Simulation summary

Formula  Case  Functional  Result
gas-phase reaction Mo((CH3)3CN)2(N(CH3)2)2 → MoH((CH3)3CN)2(N(CH3)2) + CH3NCH2  -  PBE0-D3(BJ)  magnitude of the imaginary frequency at the transition state 179 cm^-1; stretched C-H bond length in the TS geometry (bond breaking) 1.954 Å; stretched Mo-N bond length in the TS geometry (bond breaking) 2.40 Å; forming Mo-H bond distance at the TS 1.813 Å
the gas-phase reaction SiH2(NMe2)2 + H2O → SiH(NMe2)2(OH) + H2  -  PBE0-D3(BJ)  imaginary frequency of the transition state (absolute value) 1172 cm^-1; TS O-H bond distance (cleaving bond) 1.170 Å; TS Si-H bond distance (cleaving bond) 1.748 Å; d(H-H) of the forming bond in the transition state 1.075 Å; transition-state Si-O bond length (bond being formed) 1.877 Å
the gas-phase reaction InCl2(NHEt) → InHCl2 + HN=CHMe  -  PBE0-D3(BJ)  imaginary frequency of the transition state (absolute value) 883 cm^-1; TS C-H bond distance (cleaving bond) 1.618 Å; TS In-N bond distance (cleaving bond) 2.171 Å; transition-state In-H bond length (bond being formed) 1.901 Å
gas-phase reaction BMe2(NEt2) → BMe2(NHEt) + C2H4  -  PBE0-D3(BJ)  imaginary frequency of the transition state (absolute value) 1020 cm^-1; TS C-H bond distance (cleaving bond) 1.784 Å; TS N-C bond distance (cleaving bond) 1.693 Å; transition-state N-H bond length (bond being formed) 1.114 Å
gas-phase reaction GaH2(OSiMe3) → GaH + SiMe3(OH)  -  PBE0-D3(BJ)  imaginary frequency of the transition state (absolute value) 1496 cm^-1; TS Ga-H bond distance (cleaving bond) 1.626 Å; TS Ga-O bond distance (cleaving bond) 1.993 Å; transition-state O-H bond length (bond being formed) 1.384 Å
gas-phase reaction SnH3(tBu) → SnH4 + Me2C=CH2  -  PBE0-D3(BJ)  imaginary frequency of the transition state (absolute value) 1130 cm^-1; TS C-H bond distance (cleaving bond) 1.727 Å; TS Sn-C bond distance (cleaving bond) 2.430 Å; transition-state Sn-H bond length (bond being formed) 1.955 Å
the gas-phase reaction TiCl3(NHiPr) → TiCl3(NH2) + propene  -  PBE0-D3(BJ)  imaginary frequency of the transition state (absolute value) 1069 cm^-1; TS C-H bond distance (cleaving bond) 1.209 Å; TS N-C bond distance (cleaving bond) 2.491 Å; transition-state N-H bond length (bond being formed) 1.696 Å
gas-phase reaction Cu(NEt2) → Cu(NHEt) + C2H4  -  PBE0-D3(BJ)  imaginary frequency of the transition state (absolute value) 1903 cm^-1; TS C-H bond distance (cleaving bond) 1.544 Å; TS N-C bond distance (cleaving bond) 1.528 Å; transition-state N-H bond length (bond being formed) 1.226 Å
gas-phase reaction Mo(OtBu)6 + NH3 → Mo(NH2)(OtBu)5 + tBuOH  -  PBE0-D3(BJ)  imaginary frequency of the transition state (absolute value) 94 cm^-1; TS N-H bond distance (cleaving bond) 1.080 Å; TS Mo-O bond distance (cleaving bond) 2.468 Å; transition-state O-H bond length (bond being formed) 1.427 Å; transition-state Mo-N bond length (bond being formed) 2.218 Å
gas-phase reaction Y(iPr-fmd)3 + NH3 → Y(NH2)(iPr-fmd)2 + HiPr-fmd  iPr-fmd: N,N'-diisopropylformamidinato  PBE0-D3(BJ)  imaginary frequency of the transition state (absolute value) 872 cm^-1; TS N-H bond distance (cleaving bond) 1.366 Å; TS Y-N bond distance (cleaving bond) 3.509 Å; transition-state N-H bond length (bond being formed) 1.221 Å; transition-state Y-N bond length (bond being formed) 2.329 Å
the gas-phase reaction AlCl2(NHEt) → AlHCl2 + HN=CHMe  -  PBE0-D3(BJ)  imaginary frequency of the transition state (absolute value) 557 cm^-1; TS C-H bond distance (cleaving bond) 1.763 Å; TS Al-N bond distance (cleaving bond) 1.909 Å; transition-state Al-H bond length (bond being formed) 1.682 Å
the gas-phase reaction MoOF4 + H2 → Mo(O)HF3 + HF  -  PBE0-D3(BJ)  imaginary frequency of the transition state (absolute value) 891 cm^-1; d(H-H) of the breaking bond in the transition state 1.020 Å; TS Mo-F bond distance (cleaving bond) 2.151 Å; transition-state F-H bond length (bond being formed) 1.140 Å; transition-state Mo-H bond length (bond being formed) 1.932 Å
gas-phase reaction vtms → Si(CH2)(CH3)(CHCH2) + CH4  vtms: vinyltrimethylsilane, SiC5H12  PBE0-D3(BJ)  magnitude of the imaginary frequency at the transition state 1438 cm^-1; stretched C-H bond length in the TS geometry (bond breaking) 1.718 Å; stretched Si-C bond length in the TS geometry (bond breaking) 2.216 Å; forming C-H bond distance at the TS 1.339 Å
the gas-phase reaction CoCp(cod) + NH3 → Co(NH2)(cod) + CpH  cod: 1,5-cyclooctadiene  PBE0-D3(BJ)  imaginary frequency of the transition state (absolute value) 585 cm^-1; TS N-H bond distance (cleaving bond) 1.641 Å; TS Co-C bond distance (cleaving bond) 3.419 Å; transition-state C-H bond length (bond being formed) 1.213 Å; transition-state Co-N bond length (bond being formed) 1.875 Å
the gas-phase reaction Al(C2H5)2(EtCp) → AlH(C2H5)(EtCp) + C2H4  -  PBE0-D3(BJ)  magnitude of the imaginary frequency at the transition state 603 cm^-1; stretched C-H bond length in the TS geometry (bond breaking) 1.75 Å; stretched Al-C bond length in the TS geometry (bond breaking) 2.181 Å; forming Al-H bond distance at the TS 1.676 Å
gas-phase reaction SiF2I2 → SiF2 + I2  -  PBE0-D3(BJ)  magnitude of the imaginary frequency at the transition state 415 cm^-1; shortest Si-I distance in the transition state (breaking bond) 2.664 Å; longest Si-I distance in the transition state (breaking bond) 3.754 Å; d_TS(I–I) of the forming bond 2.897 Å